With r²SCAN, of the electrons alone, at long wavelengths, we obtain for SnNa2F6 in P42/mnm, #136 an optical anisotropy Δn of 0.011 and a refr. index of 1.383. With r²SCAN+rVV10, we obtain for Sc2K2Se3S in Pm, #6 a net spin moment of 0.00 μ_B/atom. Calculations on NaHoTi2O6 in Pbcm with r2SCAN meta-GGA (remark: without LO-TO splitting) yield a highest phonon wavenumber at q = 0 (without LO–TO splitting) of 864 cm-1. Calculations on Zr2AlSiTe2 in P-4m2, #115 with r2SCAN meta-GGA yield a ρ(300 K) of 27.2 micro-ohm cm. Calculations on In2LiSbSe2 in I-4m2, #119 with r²SCAN+rVV10, averaged at 300 K yield an average hole effective mass of 0.46 m_0. With r2SCAN meta-GGA, we obtain for SrAl2 in Imma a ρ(300 K) of 27.6 micro-ohm cm. With r2SCAN meta-GGA, we obtain for Ag3Pt in Pm-3m, #221 a majority-minus-minority spin polarisation of the current of 0.0 %. Calculations on W2LiNaN2F8 in P-4, #81 with r2SCAN meta-GGA yield an atomic volume of 14.9 Å³ per atom.